Calculated properties

| compound | space group | functional | result |
|---|---|---|---|
| C20H44Li2N4 | #2 | r2SCAN+rVV10 | hole eff. mass (9° from c) 3.7 m₀; mh* (15° from a) 12 m₀; hole effective mass at 9° from the normal to the ac plane 18 m₀ |
| AgNa2KBr4 | #63 | r2SCAN+rVV10 | effective hole mass along the crystallographic c axis 1.5 m₀; hole effective mass along a 2.0 m₀; b-axis hole mass mh,b 14 m₀ |
| CsLaCoCl6 | C2 | r2SCAN+U+rVV10 | hole effective mass mh* at 11° from the (001) normal 8.9 m₀; b-axis hole mass mh,b 13 m₀; mh* (11° from a) 18 m₀ |
| AlFeAg2O4 | #164 | r2SCAN+U | hole effective mass mh* in the (001) plane 2.8 m₀; effective hole mass along the crystallographic c axis 6.6 m₀ |
| FeGa2SeS3 | P1 | DFT-r2SCAN | mh* (3° from a) 2.0 m₀; hole eff. mass (22° from [1−11]) 25 m₀; hole effective mass at 13° from the normal to the ac plane 47 m₀ |
| Hg2SO4 | #13 | r2SCAN+rVV10 | mh* (4° from a) 0.32 m₀; hole effective mass mh* at 4° from the (001) normal 0.72 m₀; b-axis hole mass mh,b 1.1 m₀ |
| P4N4F8 | #14 | r2SCAN+rVV10 | hole effective mass mh* at 19° from the (001) normal 1.9 m₀ |
| Ba3SnGe2O8 | P-3m1 | DFT-r2SCAN | hole effective mass mh* in the (001) plane 1.7 m₀; effective hole mass along the crystallographic c axis 7.4 m₀ |
| Cm(OH)2Br | #11 | DFT-r2SCAN | hole effective mass along a 0.92 m₀; b-axis hole mass mh,b 2.4 m₀; hole effective mass mh* normal to the (001) plane 37 m₀ |
| LaMg3As3 | P63/mmc | r2SCAN+rVV10 | hole effective mass mh* in the (001) plane 1.1 m₀; effective hole mass along the crystallographic c axis 2.0 m₀ |
| Al2PbI2Br6 | #12 | r2SCAN+rVV10 | hole eff. mass (30° from [101]) 3.2 m₀; hole eff. mass (8° from [10−1]) 5.3 m₀; b-axis hole mass mh,b 5.8 m₀ |
| CeTl2F6 | #71 | DFT-r2SCAN | b-axis hole mass mh,b 1.9 m₀; hole effective mass along a 2.1 m₀ |
| tetragonal SnF2 | - | DFT-r2SCAN | hole effective mass mh* in the (001) plane 1.6 m₀; effective hole mass along the crystallographic c axis 1.4 m₀ |
| C12H7F4I2NO | P-1 | r2SCAN+rVV10 | hole mass mh at 9° off the b-axis 7.0 m₀; hole eff. mass (5° from c) 21 m₀; mh* (9° from a*) 24 m₀ |
| Cs4OAt2 | #139 | r2SCAN+rVV10 | hole effective mass mh* in the (001) plane 0.82 m₀ |
| KYb(C2O4)2·4H2O | #15 | r2SCAN+rVV10 | mh* (10° from a*) 4.1 m₀; hole eff. mass (10° from c) 30 m₀ |